{"formula": "Si₀.₅Ge₀.₅(100)-p(2×2) (clean, asymmetric-dimer model)", "case": "surface Si atom (bonded to Si and 2 Ge, and to F of the adsorbate; 0.5 Å below the adsorbate-free surface's top heavy atom; one of 2 alike) beside reacted ClF3 (split into Cl (on Ge) and 3 × F (on Si)), coverage 0.82 × 10¹⁴ cm⁻²", "xc": "r2SCAN ΔSCF on r2SCAN+rVV10 geometries", "remark": "one random arrangement of the alloy; other products may be lower", "core-level Si 2p3/2 binding energy (from the vacuum level of the adsorbate-free surface, calibrated to one measured line) [eV]": 105.28, "core-level Si 2p3/2 binding-energy shift (relative to the substrate's own line) [eV]": 1.07, "initial-state part of the Si 2p3/2 shift (relative to the substrate's own line) [eV]": 0.70, "final-state (screening) part of the Si 2p3/2 shift (relative to the substrate's own line) [eV]": 0.37}
{"formula": "bond-breaking step BH₃* → BH₂* + H* on boron-precovered ruthenium (0001), 23.6 B nm⁻²", "case": "1.02 nm² surface supercell", "xc": "r2SCAN+rVV10//rev-vdW-DF2", "remark": "the same calculation in rev-vdW-DF2 missed its lab check on clean surfaces' barriers; the surface itself rearranges; the layer rearranges into a lower form than its reference; the layer has a lower arrangement that the search missed; the saddle has no imaginary mode on a rigid slab; counts from the reactant's rearranged layer; the top may be too high, as its layer is in a higher form than the reactant's; the search may have missed a lower arrangement of the layer", "activation barrier from the adsorbed reactant [eV]": 0.45}
{"formula": "VN", "sg": "P6̄m2", "case": "niobium impurity atoms dissolved, Δμi ≤ 0 and vacancy E_f ≥ 0 as the only bounds on the rich limits, no limits from other compounds", "xc": "RPBE on r2SCAN geometries", "remark": "the same calculation in r2SCAN missed its lab check", "equilibrium activation energy of diffusion by V vacancies, from its most stable site (V-rich) [eV]": 6.31, "equilibrium activation energy of diffusion by V vacancies, from its most stable site (N-rich) [eV]": 4.36}
{"formula": "ZrO₂ in the tetragonal P42/nmc phase", "case": "pinned to the (101) surface mesh of the polar phase at +3% biaxial strain, own lowest-energy film orientation", "xc": "DFT-r2SCAN", "remark": "the same calculation in r2SCAN+rVV10 missed its lab check; the tetragonal cell is distorted, and is tetragonal only on average", "energy relative to the polar Pca21 film [meV per formula unit]": 0.2}
{"formula": "InSb", "case": "In-site Au (Au_{In})", "xc": "DFT-HSE06", "remark": "this charge state isn't settled", "distance from the Au atom to its nearest neighbour, Sb (charge 0) [Å]": 2.66, "displacement of the Au atom from the lattice site (charge 0) [Å]": 0.00, "distance from the Au atom to its nearest neighbour, Sb (charge -1) [Å]": 2.67, "displacement of the Au atom from the lattice site (charge -1) [Å]": 0.00}
{"formula": "interstitial H in amorphous Ga-Sn-Zn oxide (Ga:Sn:Zn = 1:2:4)", "case": "charge -1, as a hydroxyl whose O is bonded to Zn at 2.01 Å, Zn at 2.04 Å, Sn at 2.24 Å, with the next O 1.69 Å from H", "xc": "DFT-r2SCAN", "remark": "a learned potential made the glass; this method's wavenumbers just missed their lab check", "harmonic O-H stretch wavenumber [cm-1]": 3232, "O-H bond length [Å]": 0.988, "Bader charge of H [e]": 0.61}
{"formula": "amorphous indium gallium zinc oxide with an atomic ratio of In:Ga:Zn = 5:1:6", "case": "In atom (neighbours O at 1.99, 2.09, 2.12 and 2.49 Å; H at 1.77 Å; nearest metal Zn at 2.94 Å; 1.77 Å from the defect) at an O vacancy holding one H (charge +1; as H on metal; the missing O was bonded to 2 In and 2 Zn; nearest metals In at 1.8 Å, In at 2.1 Å, Zn at 2.4 Å, Zn at 2.7 Å and Zn at 2.9 Å)", "xc": "DFT-r2SCAN", "remark": "such values missed their lab check, which had only other elements; a learned potential made the glass; includes a lasting rearrangement of the glass; the sign means little, as η is near 1", "quadrupole coupling C_Q of ¹¹⁵In [MHz]": -332, "field-gradient asymmetry η": 0.88}
{"formula": "SiO₂(101) (α-cristobalite, 4.9 single silanols/nm²)", "case": "reaction In-O-H* + AlMe3 → In-O-AlMe2* + CH4 (next cycle's ligand exchange; following O-H* + InMe3 → O-InMe2* + CH4 and then O-InMe2* + H2O → O-InMe(OH)* + CH4 and then O-InMe(OH)* + H2O → O-In(OH)2* + CH4; the grafted In is bonded to one O and one OH of the surface), 1.63 nm² surface cell", "xc": "HSE06-D3(BJ)//r2SCAN+rVV10", "remark": "r2SCAN+rVV10 missed its lab check on barriers; the barrier counts from a state in which a bond has already changed; the starting surface has a lower form", "transition-state energy (relative to the separated reactants) [eV]": -1.12, "reverse barrier (from an intermediate) [eV]": 1.46}
{"formula": "CoAl", "sg": "Pm3̄m", "case": "under uniaxial strain perpendicular to (110), in-plane lattice parameters fixed", "xc": "DFT-r2SCAN", "remark": "run without spin, though a magnetic state lies lower at the highest stress", "volume change (at 1.2% tensile strain) [%]": 1.2, "volume change (at 3% tensile strain) [%]": 3.0, "volume change (at 6% tensile strain) [%]": 6.0, "volume change (at 9% tensile strain) [%]": 9.0, "volume change (at 12% tensile strain) [%]": 12.0}
{"formula": "HfO₂", "sg": "Pca2₁", "case": "complex formed by Hf-site Si and an O vacancy (Si_{Hf}–V_{O}), charge +1, spin 1/2, on the O site with 4 Hf at a mean 2.18 Å, about C1 symmetry, nucleus: Hf with 6 O at 2.02 to 2.26 Å, with the most spin", "xc": "DD-PBE0 on HSE06 geometries", "remark": "the electron may be partly the host's own", "net spin on the atom (in its Voronoi cell) [electrons]": 0.296}
{"formula": "In_Si defect near the interface between amorphous SiO₂ and the amorphous InGaZnO₄ beneath it", "case": "layer: amorphous SiO₂, distance from interface 2: 5.8 Å, bonded atoms: 4 O", "xc": "TASK", "remark": "one site in one model; shallow levels aren't counted", "stable charge with the Fermi level at the VBM of amorphous InGaZnO4 [e]": 2, "stable charge with the Fermi level at the CBM of amorphous InGaZnO4 [e]": -1}
{"formula": "O vacancy plus H close to the interface between Al₂O₃ and the (0001) face of GaN", "case": "4.8 Å into amorphous Al₂O₃ from interface 1 (Ga face, (0001), of GaN)", "xc": "TASK", "remark": "one site in one model; a metastable level in HSE06; includes a wider rearrangement of the stack; the same calculation in HSE06 missed its lab check", "transition level above valence band of GaN (0/-1) [eV]": 2.86}
{"formula": "polar o-HfO₂ with 3.12% of the cations replaced by Be and 1.56% of the O sites left vacant as compensation", "case": "epitaxially strained to the (001) plane of the polar phase at 0% biaxial strain, in its own lowest-energy orientation, single Hf₃₁BeO₆₃ SQS", "xc": "HSE06 on r2SCAN+rVV10 geometries", "remark": "not checked against measurements", "highest filled level relative to the polar Pca21 film's (aligned at the anions) [eV]": 0.00, "lowest empty level relative to the polar Pca21 film's (aligned at the anions) [eV]": 0.00}
{"formula": "diamond cubic Si", "sg": "Fd-3m", "case": "N on Si's site next to Sb on Si's site, in its lowest form at each charge", "xc": "DFT-r2SCAN", "relaxation volume (charge 0) [Å³]": -11.0, "slope of the formation energy with tensile biaxial strain in the (001) plane (charge 0) [meV/%]": 84, "slope of the formation energy with tensile strain under uniaxial stress along [110] (charge 0, minimum over orientations) [meV/%]": -36, "slope of the formation energy with tensile strain under uniaxial stress along [110] (charge 0, maximum over orientations) [meV/%]": 115}
{"formula": "beta-Ga₂O₃", "sg": "C2/m", "case": "Ga-site Ir (Ir_{Ga}), octahedral Ga position, charge q = 0, defect density 1e20 cm⁻³", "xc": "r2SCAN + T-matrix and Boltzmann transport", "remark": "this method missed its lab check; the longest shear waves are probably too slow", "mean phonon-defect scattering rate (1 THz) [ns⁻¹]": 0.37}
{"formula": "the gas-phase dissociation Si(OMe)2(OEt) → Si(OMe)2 + OEt", "xc": "CCSD(T)//ωB97X-D3(BJ)", "remark": "not checked against measurements; a structure keeps a stray imaginary mode", "bond dissociation energy at 0 K [eV]": 2.83}